r2SCAN + spin-orbit coupling gives GaK3S3 [P21/c, no. 14] a magnitude of the valence-band spin splitting of 0.00 meV, a valence-band spin-splitting constant of 0.00 eV Å, a magnitude of the conduction-band spin splitting of 0.00 meV and a conduction-band spin-splitting constant α of 0.00 eV Å.
r2SCAN + spin-orbit coupling gives PbS [P21/m, no. 11] a magnitude of the valence-band spin splitting of 0.00 meV, a valence-band spin-splitting constant of 0.00 eV Å, a magnitude of the conduction-band spin splitting of 0.00 meV and a conduction-band spin-splitting constant α of 0.00 eV Å.
r2SCAN + spin-orbit coupling predicts that Ru3Nb2Si2 [R3m, no. 160] has a magnitude of the valence-band spin splitting of 0.00 meV, a valence-band spin-splitting constant of 0.06 eV Å, a magnitude of the conduction-band spin splitting of 0.00 meV and a conduction-band spin-splitting constant α of 0.07 eV Å.
r2SCAN + spin-orbit coupling predicts that Sn2(OH)2Cl6·5H2O [C2/c, no. 15] has a magnitude of the valence-band spin splitting of 0.00 meV, a valence-band spin-splitting constant of 0.00 eV Å, a magnitude of the conduction-band spin splitting of 0.00 meV and a conduction-band spin-splitting constant α of 0.00 eV Å.
r2SCAN + spin-orbit coupling predicts that IrLi3H4 [Cmcm, no. 63] has a magnitude of the valence-band spin splitting of 0.00 meV, a valence-band spin-splitting constant of 0.00 eV Å, a magnitude of the conduction-band spin splitting of 0.00 meV and a conduction-band spin-splitting constant α of 0.00 eV Å.
r2SCAN + spin-orbit coupling predicts that SnBaGeO5 [C2/c, no. 15] has a magnitude of the valence-band spin splitting of 0.00 meV, a valence-band spin-splitting constant of 0.00 eV Å, a magnitude of the conduction-band spin splitting of 0.00 meV and a conduction-band spin-splitting constant α of 0.00 eV Å.
r2SCAN + spin-orbit coupling predicts that Ta3O7F [Cmmm, no. 65] has a magnitude of the valence-band spin splitting of 0.00 meV, a valence-band spin-splitting constant of 0.00 eV Å, a magnitude of the conduction-band spin splitting of 0.00 meV and a conduction-band spin-splitting constant α of 0.00 eV Å.
r2SCAN + spin-orbit coupling predicts that GaLaOS2 [Pbcm, no. 57] has a magnitude of the valence-band spin splitting of 0.00 meV, a valence-band spin-splitting constant of 0.00 eV Å, a magnitude of the conduction-band spin splitting of 0.00 meV and a conduction-band spin-splitting constant α of 0.00 eV Å.
r2SCAN + spin-orbit coupling gives C10H10Br8N2Sn [P-1, no. 2] a magnitude of the valence-band spin splitting of 0.00 meV, a valence-band spin-splitting constant of 0.00 eV Å, a magnitude of the conduction-band spin splitting of 0.00 meV and a conduction-band spin-splitting constant α of 0.00 eV Å.
r2SCAN + spin-orbit coupling gives Sr3Na3SbAs2 [P-62m, no. 189] a magnitude of the valence-band spin splitting of 0.00 meV and a magnitude of the conduction-band spin splitting of 0.00 meV.
r2SCAN + spin-orbit coupling predicts that Cs2(OH)Br [P21/m] has a magnitude of the valence-band spin splitting of 0.00 meV, a valence-band spin-splitting constant of 0.00 eV Å, a magnitude of the conduction-band spin splitting of 0.00 meV and a conduction-band spin-splitting constant α of 0.00 eV Å.
r2SCAN + spin-orbit coupling gives CeSrP2 [R-3m, no. 166] a magnitude of the valence-band spin splitting of 0.00 meV, a valence-band spin-splitting constant of 0.00 eV Å, a magnitude of the conduction-band spin splitting of 0.00 meV and a conduction-band spin-splitting constant α of 0.00 eV Å.
r2SCAN + spin-orbit coupling gives Zn2SrAs2 [I4/mmm, no. 139] a magnitude of the valence-band spin splitting of 0.00 meV, a valence-band spin-splitting constant of 0.00 eV Å, a magnitude of the conduction-band spin splitting of 0.00 meV and a conduction-band spin-splitting constant α of 0.00 eV Å.
r2SCAN + spin-orbit coupling predicts that Al2NaCsBr8 [R-3, no. 148] has a magnitude of the valence-band spin splitting of 0.00 meV, a valence-band spin-splitting constant of 0.00 eV Å, a magnitude of the conduction-band spin splitting of 0.00 meV and a conduction-band spin-splitting constant α of 0.00 eV Å.
r2SCAN + spin-orbit coupling gives SnRb2Sb2Se6 [P-3, no. 147] a magnitude of the valence-band spin splitting of 0.00 meV, a valence-band spin-splitting constant of 0.00 eV Å, a magnitude of the conduction-band spin splitting of 0.00 meV and a conduction-band spin-splitting constant α of 0.00 eV Å.
r2SCAN + spin-orbit coupling gives Mo3ZrCs2O12 [C2/c, no. 15] a magnitude of the valence-band spin splitting of 0.00 meV, a valence-band spin-splitting constant of 0.00 eV Å, a magnitude of the conduction-band spin splitting of 0.00 meV and a conduction-band spin-splitting constant α of 0.00 eV Å.
r2SCAN + spin-orbit coupling predicts that CsIF2 [P63/mmc, no. 194] has a magnitude of the valence-band spin splitting of 0.00 meV, a valence-band spin-splitting constant of 0.00 eV Å, a magnitude of the conduction-band spin splitting of 0.00 meV and a conduction-band spin-splitting constant α of 0.00 eV Å.
r2SCAN + spin-orbit coupling gives Ca3SbBO3 [P63/mmc, no. 194] a magnitude of the valence-band spin splitting of 0.00 meV, a valence-band spin-splitting constant of 0.00 eV Å, a magnitude of the conduction-band spin splitting of 0.00 meV and a conduction-band spin-splitting constant α of 0.00 eV Å.
r2SCAN + spin-orbit coupling predicts that SbXeF7 [P21/c, no. 14] has a magnitude of the valence-band spin splitting of 0.00 meV, a valence-band spin-splitting constant of 0.00 eV Å, a magnitude of the conduction-band spin splitting of 0.00 meV and a conduction-band spin-splitting constant α of 0.00 eV Å.
r2SCAN + spin-orbit coupling predicts that NaTlO2 [R-3m] has a magnitude of the valence-band spin splitting of 0.00 meV, a valence-band spin-splitting constant of 0.00 eV Å, a magnitude of the conduction-band spin splitting of 0.00 meV and a conduction-band spin-splitting constant α of 0.00 eV Å.
r2SCAN + spin-orbit coupling predicts that OsFr2O2F4 [C2/m, no. 12] has a magnitude of the valence-band spin splitting of 0.00 meV, a valence-band spin-splitting constant of 0.00 eV Å, a magnitude of the conduction-band spin splitting of 0.00 meV and a conduction-band spin-splitting constant α of 0.00 eV Å.
r2SCAN + spin-orbit coupling predicts that FrSeH [I4/m, no. 87] has a magnitude of the valence-band spin splitting of 0.00 meV, a valence-band spin-splitting constant of 0.00 eV Å, a magnitude of the conduction-band spin splitting of 0.00 meV and a conduction-band spin-splitting constant α of 0.00 eV Å.
r2SCAN + spin-orbit coupling predicts that V4Sr7Te12O41 [P-1, no. 2] has a magnitude of the valence-band spin splitting of 0.00 meV, a valence-band spin-splitting constant of 0.00 eV Å, a magnitude of the conduction-band spin splitting of 0.00 meV and a conduction-band spin-splitting constant α of 0.00 eV Å.
r2SCAN + spin-orbit coupling predicts that AgGa5Te8 [P-42m] has a magnitude of the valence-band spin splitting of 0.00 meV, a valence-band spin-splitting constant of 0.28 eV Å, a magnitude of the conduction-band spin splitting of 25 meV and a conduction-band spin-splitting constant α of 0.56 eV Å.
r2SCAN + spin-orbit coupling gives Rh2MgO4 [Pnma, no. 62] a magnitude of the valence-band spin splitting of 0.00 meV, a valence-band spin-splitting constant of 0.00 eV Å, a magnitude of the conduction-band spin splitting of 0.00 meV and a conduction-band spin-splitting constant α of 0.00 eV Å.
r2SCAN + spin-orbit coupling predicts that ordered K0.25Na0.75H [I4/mmm, no. 139] has a magnitude of the valence-band spin splitting of 0.00 meV, a valence-band spin-splitting constant of 0.00 eV Å, a magnitude of the conduction-band spin splitting of 0.00 meV and a conduction-band spin-splitting constant α of 0.00 eV Å.
r2SCAN + spin-orbit coupling predicts that Re2LiCsO8 [P-3m1, no. 164] has a magnitude of the valence-band spin splitting of 0.00 meV, a valence-band spin-splitting constant of 0.00 eV Å, a magnitude of the conduction-band spin splitting of 0.00 meV and a conduction-band spin-splitting constant α of 0.00 eV Å.
r2SCAN + spin-orbit coupling predicts that GaIn2BiS6 [C2/c, no. 15] has a magnitude of the valence-band spin splitting of 0.00 meV, a valence-band spin-splitting constant of 0.00 eV Å, a magnitude of the conduction-band spin splitting of 0.00 meV and a conduction-band spin-splitting constant α of 0.00 eV Å.
r2SCAN + spin-orbit coupling predicts that ordered Sb2Se2.25S0.75 [P-1, no. 2] has a magnitude of the valence-band spin splitting of 0.00 meV, a valence-band spin-splitting constant of 0.00 eV Å, a magnitude of the conduction-band spin splitting of 0.00 meV and a conduction-band spin-splitting constant α of 0.00 eV Å.
r2SCAN + spin-orbit coupling gives GeOSe [P21/c, no. 14] a magnitude of the valence-band spin splitting of 0.00 meV, a valence-band spin-splitting constant of 0.00 eV Å, a magnitude of the conduction-band spin splitting of 0.00 meV and a conduction-band spin-splitting constant α of 0.00 eV Å.
r2SCAN + spin-orbit coupling predicts that Sn2BaS5 [Pccn, no. 56] has a magnitude of the valence-band spin splitting of 0.00 meV, a valence-band spin-splitting constant of 0.00 eV Å, a magnitude of the conduction-band spin splitting of 0.00 meV and a conduction-band spin-splitting constant α of 0.00 eV Å.
r2SCAN + spin-orbit coupling gives 54R-ZnS a magnitude of the valence-band spin splitting of 0.00 meV and a magnitude of the conduction-band spin splitting of 0.00 meV.